Computed values

tetragonal perovskite BaTiO3, indium incorporated on the barium sublattice (In(Ba)); DD-RSH-CAM (remark: the perfect host is probably unstable at 0 K; this method missed its lab check); highest stable charge state 1 e; lowest value of q among the stable charge states -1 e
CuAu-ordered GaAlAs2 (P-4m2), C on As's site, an ordered alloy; r²SCAN with HSE06 band edges (remark: this method missed its lab check); highest stable charge state 0.00 e; lowest value of q among the stable charge states -1 e
4H-SiC, niobium incorporated on the carbon sublattice (Nb(C)), Wyckoff 2a site, 4-fold coordinated by Si, mean neighbour distance 1.89 Å; HSE06 (remark: a charge may not be stable; a further charge may be stable); highest stable charge state 3 e
orthorhombic PbZrO3, yttrium incorporated on the lead sublattice (Y(Pb)), 4h Wyckoff site, 8 O neighbours, mean distance 2.73 Å; r²SCAN with HSE06 band edges (remark: the carriers may be the host's own; a further charge may be stable; this method missed its lab check); highest stable charge state 1 e
rock-salt MgO, zinc interstitial (Zn(i)); HSE06 (remark: a further charge may be stable; a lower state may be missing; this method missed its lab check); highest stable charge state 2 e; lowest value of q among the stable charge states 0.00 e
monoclinic HfO2 (P21/c), Mn on Hf's site; r²SCAN with HSE06 band edges (remark: a further charge may be stable; this method missed its lab check); highest stable charge state 1 e; lowest value of q among the stable charge states -2 e
FeSi-type RuSi (P213, No. 198), titanium interstitial (Ti(i)); r²SCAN with HSE06 band edges (remark: a lower state may be missing; the guest may have taken a host atom's site; a further charge may be stable; this method missed its lab check); highest stable charge state 2 e
wurtzite CdS, chlorine interstitial (Cl(i)); HSE06 (remark: a lower state may be missing; this method missed its lab check); highest stable charge state 1 e; lowest value of q among the stable charge states -1 e
ZB GaAs, Br on As's site; DD-RSH-CAM (remark: a further charge may be stable); highest stable charge state 2 e; lowest value of q among the stable charge states 0.00 e
zinc-blende Ge0.5Si0.5 (F-43m, No. 216), lithium incorporated on the silicon sublattice (Li(Si)); HSE06 (remark: a charge may not be stable); highest stable charge state 1 e; lowest value of q among the stable charge states -3 e
ordered GeSe0.75S0.25 (P-1, No. 2), fluorine interstitial (F(i)), atomically ordered alloy; DD-RSH-CAM (remark: a lower state may be missing; this method missed its lab check); highest stable charge state 1 e; lowest value of q among the stable charge states -1 e
alpha-BeO, arsenic incorporated on the beryllium sublattice (As(Be)); HSE06; highest stable charge state 3 e; lowest value of q among the stable charge states -5 e
ordered Ga0.125Al0.875N (Cm, No. 8), arsenic incorporated on the gallium sublattice (As(Ga)), atomically ordered alloy; r²SCAN with HSE06 band edges; highest stable charge state 2 e; lowest value of q among the stable charge states -2 e
diamond-cubic Ge, rhodium at a substitutional site (Rh(Ge)); DD-RSH-CAM (remark: a charge may not be stable; a further charge may be stable; this method missed its lab check); highest stable charge state 1 e
C-type Sc2O3, arsenic incorporated on the scandium sublattice (As(Sc)), Wyckoff 8a site, 6-fold coordinated by O, mean neighbour distance 2.12 Å; HSE06 (remark: a further charge may be stable); highest stable charge state 2 e; lowest value of q among the stable charge states 0.00 e
cristobalite-like GeSe2 (I-42d, No. 122), zinc incorporated on the germanium sublattice (Zn(Ge)); r²SCAN+rVV10 with HSE06 band edges (remark: a further charge may be stable); highest stable charge state 0.00 e; lowest value of q among the stable charge states -2 e
Si2ON2 (Cmc21), Se on O's site; r²SCAN with HSE06 band edges (remark: a further charge may be stable); highest stable charge state 1 e; lowest value of q among the stable charge states 0.00 e
O4 Si1 Zr1 (I41/amd, No. 141), arsenic incorporated on the oxygen sublattice (As(O)); HSE06 (remark: a further charge may be stable; not checked against measurements); highest stable charge state 5 e; lowest value of q among the stable charge states -1 e
c-Si, hydrogen interstitial (H(i)); r²SCAN with HSE06 band edges (remark: a further charge may be stable); highest stable charge state 1 e; lowest value of q among the stable charge states -1 e
bixbyite In2O3, tin incorporated on the indium sublattice (Sn(In)), Wyckoff 8a site, 6-fold coordinated by O, mean neighbour distance 2.18 Å; DD-RSH-CAM (remark: a further charge may be stable; this method missed its lab check); highest stable charge state 1 e; lowest value of q among the stable charge states 0.00 e
hexagonal BN, cobalt incorporated on the boron sublattice (Co(B)); DD-RSH-CAM (remark: this method missed its lab check); highest stable charge state 1 e
ordered Hf0.5Zr0.5O2 (P21, No. 4), silicon incorporated on the zirconium sublattice (Si(Zr)), atomically ordered alloy; r²SCAN with HSE06 band edges (remark: a further charge may be stable); highest stable charge state 0.00 e; lowest value of q among the stable charge states -2 e
anosovite-type Ta3N5, carbon incorporated on the tantalum sublattice (C(Ta)), 8f position, CN = 6 (N), average neighbour distance 2.09 Å; DD-RSH-CAM (remark: this method missed its lab check); highest stable charge state 3 e; lowest value of q among the stable charge states -1 e
Sc on Mo's site in free-standing monolayer 2H-MoTe2; HSE06; most positive stable charge state 0.00 e; smallest stable q (signed) -2 e
wurtzite InN, chlorine incorporated on the nitrogen sublattice (Cl(N)); r²SCAN with HSE06 band edges (remark: a further charge may be stable; this method missed its lab check); highest stable charge state 2 e; lowest value of q among the stable charge states 0.00 e
cubic Dy2O3, chlorine incorporated on the oxygen sublattice (Cl(O)); DD-RSH-CAM (remark: a lower state may be missing; a further charge may be stable; this method missed its lab check); highest stable charge state 1 e; lowest value of q among the stable charge states -1 e
diamond (C), lead at a substitutional site (Pb(C)); r²SCAN with HSE06 band edges; highest stable charge state 1 e; lowest value of q among the stable charge states 0.00 e
ordered Sc0.125Al0.875N (Cm, No. 8), tantalum incorporated on the scandium sublattice (Ta(Sc)), atomically ordered alloy; r²SCAN with HSE06 band edges; highest stable charge state 2 e; lowest value of q among the stable charge states -1 e
CH3 on S's site in free-standing monolayer 2H-WS2; dielectric-dependent range-separated hybrid r²SCAN; most positive stable charge state 1 e; smallest stable q (signed) -1 e
zircon-type HfSiO4, molybdenum incorporated on the silicon sublattice (Mo(Si)); DD-RSH-CAM (remark: a further charge may be stable); highest stable charge state 2 e
yttrium aluminum garnet (Y3Al5O12), tin incorporated on the yttrium sublattice (Sn(Y)); HSE06 (remark: this method missed its lab check); highest stable charge state 1 e; lowest value of q among the stable charge states -1 e
Mo adatom on the Se side of free-standing monolayer Janus 2H-MoSSe; dielectric-dependent range-separated hybrid r²SCAN; most positive stable charge state 1 e; smallest stable q (signed) 0.00 e